DFT results

Q: What does PET-MAD-S 1.6 (machine-learned potential) give for rhombohedral ordered Hf0.5Zr0.5C (R-3m) ((0001) biaxial strain, ε = -2%) (remark: without LO-TO splitting)?
A: The highest zone-center phonon is 690 cm⁻¹.

Task: estimate the r2SCAN+rVV10 result for InGa3Se4 (P3m1) (+2% biaxial strain in the (0001) plane).
Answer: volume 26 Å³ per atom

Q: What does GGA-PBE give for Li3RuNi3O8 (R-3m)?
A: The formation energy is -1.2 eV per atom.

Task: estimate the GGA-PBE result for a sheet of GeBi2Se2Te2 (remark: doubtful).
Answer: ionization energy 5.8 eV

Q: What does MACE-MPA-0 (machine-learned potential) give for Zn2SeTe (Cm)?
A: The volume is 27 Å³ per atom.

Task: estimate the PW91 result for Li2CuAs (Fm-3m).
Answer: computed band gap 0.0 eV

Q: What does GGA-PBEsol give for orthorhombic Cs2Se (Pnma) (initially P21/c)?
A: The energy relative to the Fdd2 structure is -63.49 meV/atom.

Task: estimate the GGA-PBEsol result for monoclinic Co2NiRuSi8 (C2/m) ((010) biaxial strain, ε = -1%) (remark: doubtful: the average over energy may be far from the value at the Fermi level itself, and can even change the other way).
Answer: density of states within about 0.4 eV of the Fermi level 0.366 states/eV per atom

Task: estimate the GGA-PBEsol result for cubic Ba2O6SnZr (Fm-3m).
Answer: lattice constant a 8.301 Å, density 6.742 g/cm³, mean distance to the nearest neighbour 2.244 Å, shortest distance from Ba to its first shell of neighbours 2.935 Å and longest distance from Ba to its first shell of neighbours 2.935 Å

Q: What does PBE+D3(BJ) give for orthorhombic NbS8W3 (Pmm2) (P = 8 GPa)?
A: The density of states within about 0.4 eV of the Fermi level is 0.224 states/eV per atom.

Q: What does LDA give for V2H (C222)?
A: The density of states within about 0.2 eV of the Fermi level is 0.679 states/eV per atom and the mean Fermi velocity is 3.360 10⁵ m/s.

Task: estimate the MACE-MPA-0 (machine-learned potential) result for tetragonal ordered Ga0.25Al0.75Sb (I-42m).
Answer: volume 30 Å³ per atom

Task: estimate the GGA-PBE result for orthorhombic Cr3Ga2V3 (Pmm2) (+3.38% shear deformation between [001] and [010]).
Answer: mean distance to the nearest neighbour 2.375 Å, shortest distance from Cr to its first shell of neighbours 2.240 Å and longest distance from Cr to its first shell of neighbours 2.933 Å

Q: What does GGA-PBEsol give for orthorhombic Cu2O8SSe (Amm2)?
A: The volume is 11 Å³ per atom.

Task: estimate the r²SCAN result for orthorhombic GeSiTi (Fdd2) ((001) biaxial strain, ε = -0.8%).
Answer: density of states within about 0.2 eV of the Fermi level 0.331 states/eV per atom

Task: estimate the LDA result for cubic GaSb (Fm-3m) (remark: doubtful: it includes the strain energy of another functional's geometry).
Answer: energy relative to the P4/nmm structure -118.7 meV/atom

Q: What does GGA-PBE give for monoclinic Al4SSeTe2 (Pm)?
A: The formation energy is -0.5 eV per atom.

Task: estimate the r2SCAN+D3(BJ) result for monoclinic Cd2HgSe4Zn (Cm).
Answer: computed band gap 0.5 eV

Q: What does PET-OMat-S (machine-learned potential) give for monoclinic Ni3PdSi4 (Pm) (-1% uniaxial strain parallel to [001])?
A: The volume is 13 Å³ per atom.

Task: estimate the MS2 result for orthorhombic B6Cr2La (Immm) (remark: doubtful: it includes the strain energy of another functional's geometry).
Answer: formation energy -0.4 eV per atom

Task: estimate the GGA-PBE result for CaPbSn2O6 (P4/mmm).
Answer: electron effective mass 0.23 electron masses

Task: estimate the GGA-PBEsol result for GeSb2Se2Te2 (R-3m).
Answer: volume 26 Å³ per atom

Task: estimate the GGA-PBE result for a sheet of SSeTi (at the lattice parameters of SnSSe).
Answer: computed band gap 0.6 eV

Q: What does GGA-PBEsol give for orthorhombic perovskite O3SrZr (Pnma) (remark: doubtful)?
A: The hole mass (harmonic mean over directions) is 3.691 m_e.

Task: estimate the SevenNet-l3i5+D3(BJ) (machine-learned potential) result for hexagonal AlAs4B3 (P-6m2).
Answer: formation energy 0.6 eV per atom

Task: estimate the LDA result for Ti2SnGeO8 (Cmm2) (on the lattice of Si2SnGeO8).
Answer: electron effective mass 1.08 electron masses

Q: What does GGA-PBE give for CdZnSSe (P3m1) (-2.4% biaxial strain in the (0001) plane)?
A: The strain normal to the (0001) plane is 1.679 %.

Task: estimate the GGA-PBEsol result for orthorhombic MgN2Zr (Ima2).
Answer: electron effective mass 0.49 electron masses

Task: estimate the GGA-PBEsol result for Li4SiGeO6 (Cm) (-1.2% uniaxial strain along [001]).
Answer: computed band gap 4.2 eV

Q: What does PET-OMAD-S (machine-learned potential) give for orthorhombic AlGaO4Zn (Imma) ((001) biaxial strain, ε = +1%)?
A: The energy relative to the unstrained cell is 1.526 meV/atom and the mean in-plane stress, positive in tension is 2.452 GPa.

Task: estimate the LDA result for a sheet of In6SSe4W.
Answer: density of states within about 0.2 eV of the Fermi level 0.460 states/eV per atom

Q: What does PET-OMAD-S (machine-learned potential) give for tetragonal IrO2 (P42/mnm) (uniaxial ε_[001] = +2%, ε⊥ = 0)?
A: The lowest optical phonon at the zone centre (negative if imaginary) is 175.1 cm⁻¹.